Calculated properties

Task: estimate the r²SCAN result for vacancy-assisted Ni migration in Re (No. 194) (Re-site substitutional–vacancy pair, vacancy also on the Re site).
Answer: Bader charge of Ni (in the lowest state) -0.19 e, magnetic moment of Ni (in the lowest state) 0.0 μB, relaxation volume (in the lowest state) -8.6 Å³ and shortest Ni-Re distance (in the lowest state) 2.69 Å

Q: What does r2SCAN+rVV10 give for a gain peak (mostly the O-H stretch of OH bonded to two Hf) in the infrared difference spectrum (after less before, reacting groups only, field normal to the surface, 20 cm-1 line width) of the step OH* + CF3COOH → O2CCF3* + H2O on hydroxylated monoclinic HfO2(-111) with terminal and bridging OH densities of 2.3 and 2.3 nm⁻² respectively (slab model with a cell area of 1.3 nm²) (remark: not checked against measurements; the product may have lower forms)?
A: The infrared intensity gained (per cell, as that of one line of the same height) is 19 km/mol.

Task: estimate the r2SCAN+rVV10 result for an m-Hf0.5Zr0.5O2 (100) slab in vacuum (P21/c, 6 cation layers) (layered Hf/Zr ordering, 1 adsorbed HF per face, 27 Å² surface cell) (remark: not checked against measurements).
Answer: change from the bulk in the spacing between cation layers 1 and 2 (counted from the surface, mean of both faces) 0.5 %, change from the bulk in the spacing between cation layers 2 and 3 (counted from the surface, mean of both faces) 0.1 % and change from the bulk in the spacing between cation layers 3 and 4 (counted from the surface, mean of both faces) -0.1 %

Q: What does transition-state theory on ωB97M-V//r2SCAN+rVV10 give for the reaction MoO2Br2 → MoO2Br* + Br* at a full inhibitor layer of acetylacetone (enol) (bound by Hacac + OH* → C5H7O2* + H2O; 3.6 per nm²), less one molecule per cell, on a-Al2O3 (7.2 OH/nm²) (at a gas pressure of 10 Pa, in a 1.11 nm² simulation cell) (remark: not checked against measurements; from a constrained structure, not a true saddle; one patch of a glass that a learned potential made; the slab has a lower form; with estimated vibrations)?
A: The log10 of the rate constant of the reaction from the adsorbed state in s⁻¹ (400 °C) is 4.2.